{"compound": "Ag3Al5", "space_group": "Pmmm", "method": "hybrid DFT (HSE06)", "density of states within about 0.2 eV of the Fermi level [states/eV per atom]": 0.301}
{"compound": "SnCuPd2", "space_group": "Pmmm, #47", "method": "PET-MAD-S 1.6 (machine-learned potential)", "volume [Å³/atom]": 15}
{"compound": "GaIn2KI4", "space_group": "P2/m, #10", "method": "DFT (PBEsol)", "calculated band gap [eV]": 1.3}
{"compound": "Hf2CrZn", "space_group": "P4/mmm", "system": "on the lattice of Ti2CrZn", "method": "MS-PBEl", "density of states within about 0.2 eV of the Fermi level [states/eV per atom]": 0.883, "mean Fermi velocity [10⁵ m/s]": 3.471}
{"compound": "Ag3Pt4Ir", "space_group": "P3m1, #156", "method": "MS-B86bl", "remark": "doubtful", "largest spin moment on one atom [μB]": 0.153}
{"compound": "Mn2HfP2", "space_group": "I4/mmm, #139", "method": "SevenNet-l3i5 (machine-learned potential)", "remark": "doubtful: it relaxed to a cell whose proportions differ from the given one's by over 8%", "elastic constant C44 [GPa]": 37.30, "Poisson's ratio (Hill average)": 0.405, "longitudinal speed of sound in a polycrystal [km/s]": 5.729, "transverse speed of sound in a polycrystal [km/s]": 2.294, "elastic Debye temperature [K]": 324.8}
{"compound": "AlAgRu3Ta3", "space_group": "Pmm2, #25", "method": "PET-MAD-S 1.6 (machine-learned potential)", "energy of formation [eV/atom]": 0.0}
{"compound": "cubic double perovskite TaPb2ScO6", "method": "hybrid DFT (HSE06)", "mean electron mass [m_e]": 0.28}
{"compound": "BiBa3As4", "space_group": "Immm, #71", "system": "+2.25% [001] uniaxial strain, lateral dimensions fixed", "method": "optB88-vdW", "energy relative to the unstrained cell [meV/atom]": 3.376, "uniaxial stress, positive in tension [GPa]": 1.365}
{"compound": "B2 AuTi", "space_group": "Pm-3m, #221", "method": "DFT (PBEsol)", "remark": "without LO-TO splitting", "top optical phonon [cm-1]": 137}
{"compound": "Sr3Zn4Si2", "space_group": "C2/m", "system": "+1.5% biaxial strain in the (001) plane", "method": "DFT (r2SCAN)", "density of states within about 0.2 eV of the Fermi level [states/eV per atom]": 0.435, "energy relative to the unstrained cell [meV/atom]": 3.153, "mean in-plane stress, positive in tension [GPa]": 1.543}
{"compound": "1T-TiSe2", "space_group": "P-3m1", "system": "at 4 GPa, started as octahedral (1T)", "method": "DFT (LDA)", "density of states within about 0.2 eV of the Fermi level [states/eV per atom]": 0.337, "mean Fermi velocity [10⁵ m/s]": 4.180}